Calculated properties

With DFT-r2SCAN, we obtain for orthorhombic Ag₂SiO₃ in Cmc2₁ a calculated electronic band gap of 0.71 eV. With DD-r²SCANH with spin-orbit coupling, we obtain for monoclinic Ga₃Cs₅Se₇ in C2/m a calculated electronic band gap of 4.11 eV.